Calculated properties

[HSE06] Mg2CdS3 (Fdd2), S on Cd's site: transition level above valence band (+2/+1) = 0.30 eV, transition level below conduction band (+2/+1) = 3.27 eV, transition level above valence band (+1/0) = 1.06 eV, transition level below conduction band (+1/0) = 2.51 eV, transition level above valence band (0/-1) = 2.36 eV, transition level below conduction band (0/-1) = 1.21 eV
[DD-RSH-CAM] As1 In4 P3 (P-43m, No. 215), phosphorus-site vacancy: transition level above valence band (+3/+1) = 0.15 eV, transition level below conduction band (+3/+1) = 1.03 eV, transition level above valence band (+1/-1) = 0.84 eV, transition level below conduction band (+1/-1) = 0.34 eV
[r²SCAN] Ru3 V2 Zn1 (P4/mmm, No. 123), (101) slab, VRu-terminated, with RuZn beneath: surface energy = 2.90 J/m²
[r²SCAN with HSE06 band edges] enstatite (MgSiO3), magnesium interstitial, in the growth that favours it most (remark: further charges may be stable): formation energy with Fermi level in mid gap = 1.31 eV
[r²SCAN+rVV10] Cl2 I4 In2 Zr1 (C2/m, No. 12): calculated least direct gap = 2.17 eV, calculated band gap with spin-orbit coupling = 1.69 eV
[HSE06] rutile GeO2 (P42/mnm), Sb on Ge's site next to a vacancy of O (remark: at or just beyond a band edge in HSE06): transition level above valence band (+1/0) = 3.94 eV, transition level below conduction band (+1/0) = -0.20 eV
[HSE06] Be1 Te2 Zn1 (Pmn2_1, No. 31), tellurium interstitial: transition level above valence band (+1/0) = 0.24 eV, transition level below conduction band (+1/0) = 2.39 eV, transition level above valence band (0/-2) = 2.35 eV, transition level below conduction band (0/-2) = 0.28 eV
[r²SCAN+rVV10] La3 Sb5 Ti1 (P6_3/mcm, No. 193), neutral antimony-site vacancy, site 4d at 1/3 2/3 0, Sb-rich: formation energy = 1.87 eV
[r²SCAN] Ba1 Ge2 La1 Zn2 (P-3m1, No. 164), (10-10) slab, ZnGe-terminated, with BaLa beneath: tensile surface stress averaged over directions = 1.2 N/m
[r²SCAN] Pd1 Sn4 (Ccce, No. 68), (001) slab, terminated by 2 Sn, with Pd beneath: work function = 4.37 eV
[r²SCAN+rVV10] C14H14Cl2N4Zn (P2_1, No. 4), excess electron self-trapped as a small polaron: trapping energy = 0.22 eV, level below conduction band = 0.60 eV, distortion energy = 0.38 eV
[r²SCAN] antifluorite Mg2Ge (Fm-3m, No. 225), (111) slab, Mg-terminated, with Ge beneath: tensile surface stress averaged over directions = 0.6 N/m
[r²SCAN] 9R-BaRuO3, (10-11) slab, BaO-terminated, with Ba beneath, from the bulk band edges: electron affinity = 2.09 eV
[r²SCAN] WSe2 (P63/mmc), Mg migration by the interstitial mechanism, bulk 2H, charge +2: migration barrier (within the (0 0 1) plane) = 1.01 eV
[r²SCAN] B2 C1 Ni2 Tb1 (I4/mmm, No. 139), (112) slab, B-terminated, with TbNi2C beneath: tensile surface stress averaged over directions = 1.8 N/m
[r²SCAN with HSE06 band edges] Ge1 O5 Sr3 (P4/ncc, No. 130), lanthanum on the strontium site, site 4c at 0.25 0.25 -0.01: unpaired electrons (charge +1) = 0.00, unpaired electrons (charge 0) = 1, unpaired electrons (charge -1) = 0.00
[r²SCAN with HSE06 band edges] Ag1 F5 Na4 (Immm, No. 71), hydrogen interstitial, in the growth that favours it most: formation energy with Fermi level in mid gap = 2.77 eV
[HSE06] O2 Zr1, diffusion of oxygen-site sulfur via oxygen vacancies, monoclinic, neutral charge state (remark: In HSE06, in the smaller cell, the end of a hop relaxed to below the form that HSE06's barrier counts from, so that barrier may be too low by about 0.1 eV; this method missed its lab check): migration barrier (along [0 1 0]) = 2.61 eV
[r²SCAN+rVV10 with HSE06 band edges] Al1 In1 Mg1 Te4 (I-4, No. 82), nitrogen on the tellurium site, in the growth that favours it most (remark: further charges may be stable): formation energy with Fermi level at valence band top (charge 0) = 3.96 eV, formation energy with Fermi level at valence band top (charge -1) = 4.37 eV
[r²SCAN+rVV10] C8HN4O2Rb (P2_1/c, No. 14), (100) slab, terminated by half a plane of OH, with half a plane of RbCN2, half a plane of CN, half a plane of C, half a plane of CO, half a plane of CN, half a plane of C, half a plane of C, half a plane of CN, half a plane of CO, half a plane of C, half a plane of CN, half a plane of RbCN2, half a plane of OH and OH beneath, from the bulk band edges: electron affinity = 3.96 eV
[r²SCAN with HSE06 band edges] cubic BaSnO3 (Pm-3m, No. 221), oxygen interstitial, in the growth that favours it most: formation energy with Fermi level at valence band top (charge +2) = 2.92 eV, formation energy with Fermi level at valence band top (charge +1) = 2.33 eV, formation energy with Fermi level at valence band top (charge 0) = 3.05 eV
[r²SCAN] Ca1 Pt1 Si1 (P2_13, No. 198), (201) slab, Pt-terminated, with Pt and Si beneath: tensile surface stress averaged over directions = 0.3 N/m
[r²SCAN+rVV10] BaYAgSe2S (Cmcm), (011) surface, ending in Ag over Se: surface energy = 0.63 J/m²
[HSE06] Ga2 P1 Sb1 (I-42d, No. 122), (101) slab, terminated by half a plane of Sb, with Ga beneath, from the bulk band edges: electron affinity = 3.24 eV
[r²SCAN+U] double perovskite Sr2CrTaO6, (100) slab, Sr2O2-terminated, with CrTaO4 beneath and, on the other side, CrTaO4-terminated, with Sr2O2 beneath: mean surface energy = 1.40 J/m², filled surface states above valence top = 0.38 eV, empty surface states below conduction bottom = 0.19 eV, mean tensile surface stress averaged over directions = 2.0 N/m
[r²SCAN with HSE06 band edges] Hf1 Mg2 O4 (C2/m, No. 12), dysprosium on the magnesium site (remark: further charges may be stable): unpaired electrons outside 4f shells (charge +1) = 0.00, unpaired electrons outside 4f shells (charge 0) = 1
[HSE06] Ga1 In1 O4 Zn1 (P2/m, No. 10), magnesium on the zinc site adjacent to an oxygen-site vacancy, an ordered alloy: metastable transition level above valence band (+2/+1) = 2.59 eV, metastable transition level below conduction band (+2/+1) = 0.39 eV, metastable transition level above valence band (+1/0) = 2.50 eV, metastable transition level below conduction band (+1/0) = 0.48 eV
[r²SCAN with HSE06 band edges] Al5 Lu3 O12 (Ia-3d, No. 230), fluorine on the oxygen site (remark: further charges may be stable): unpaired electrons (charge +1) = 0.00, unpaired electrons (charge 0) = 1
[r²SCAN] Al8 Mn4 Tb1 (I4/mmm, No. 139), (101) slab, Al-terminated, with Al and Mn2Al2 beneath: work function = 4.42 eV
[r²SCAN] Al1 Fe2 Ge1 (P4/mmm, No. 123), (001) slab, terminated by half a plane of Fe, with AlGe beneath: work function = 4.17 eV
[HSE06] Bi2 O2 Se1 (I4/mmm, No. 139), selenium-site vacancy (remark: further charges may be stable): transition level above valence band (+2/+1) = 1.08 eV, transition level below conduction band (+2/+1) = 0.00 eV, transition level above valence band (+1/0) = 1.08 eV, transition level below conduction band (+1/0) = 0.00 eV
[r²SCAN+rVV10] La3 N1 Zn1 (R-3c, No. 167), (10-11) slab, terminated by half a plane of N, with La beneath: work function = 3.04 eV